1. 4H-silicon carbide (P6₃mc), Co_{Si} center, 4H, hex. Si site, net charge +1, 1E+20 defects/cc, 300 K, relaxation-time approx., excl. free-carrier scattering: PBEsol (partly with r²SCAN force constants) + T-matrix and Boltzmann transport (remark: the same calculation in r2SCAN missed its lab check on dopants that give free carriers; the defect's scattering is probably a little low; from a small supercell, whose images affect the defect strongly) phonon frequency (below which 50% of the heat is carried) 3.2 THz, phonon mean free path (below which 50% of the heat is carried) 1300 nm